First-principles data

At the r²SCAN+SOC level, La2BiTe (R-3m, #166) shows a N(E) within ~0.4 eV of EF of 0.478 states/eV per atom.

According to r²SCAN+SOC, W at the In position in rock-salt indium(II) selenide (Fm-3m, #225) (1 in 16) has a N(E) within ~0.4 eV of EF of 0.371 states/eV per atom.

According to GGA-PBEsol, a neutral Ga vacancy defect (next to 6 Ga and 8 Rh) in ScRh4Ga3 (Pmmm, #47) (32-atom cell) has a N(E) within ~0.4 eV of EF of 0.291 states/eV per atom.

According to HSE, Hf substituting for W in TiWCo3Al3 (P-4m2) (1 in 4) has a N(E) within ~0.4 eV of EF of 0.318 states/eV per atom, a spin polarization around the Fermi energy of -7.94 %, a net μ_spin per cell of 26.35 Bohr magnetons and a highest spin moment of any atom of 2.149 Bohr magnetons.

According to r²SCAN, Ta6PtSn (Pm-3) has a N(E) within ~0.4 eV of EF of 1.058 states/eV per atom.

At the HISS level, HfPd5Cu2 (C2/m, #12) shows a N(E) within ~0.4 eV of EF of 0.204 states/eV per atom.

According to LDA, CuPS (Pnma, #62) has a N(E) within ~0.4 eV of EF of 0.111 states/eV per atom.

According to GGA-PBEsol, B at the C position in Ti4NbC4 (I4/m, #87) (1 in 16) has a N(E) within ~0.4 eV of EF of 0.381 states/eV per atom.

At the HSE level, neutral Ca on the Pd site in CaPd4Au8 (C2/m, #12) (26-atom cell) shows a N(E) within ~0.4 eV of EF of 0.278 states/eV per atom.

At the r²SCAN level, neutral Sn on the Ti site (site 2 of 2) in Ti2NbSn (Ama2, #40) (32-atom cell) shows a N(E) within ~0.4 eV of EF of 1.111 states/eV per atom.

According to HSE, Pt substituting for Ni (site 2 of 5) in Rh3CoNi12 (P4/mmm) (8.33% Pt) has a N(E) within ~0.4 eV of EF of 0.436 states/eV per atom, a spin polarization around the Fermi energy of -44.97 %, a net μ_spin per cell of 15.84 Bohr magnetons and a highest spin moment of any atom of 2.234 Bohr magnetons.

According to HSE06+D3(BJ), neutral Li at an interstitial site in ZrPt3S2Se6 (P3m1, #156) (36-atom cell) has a N(E) within ~0.4 eV of EF of 0.218 states/eV per atom.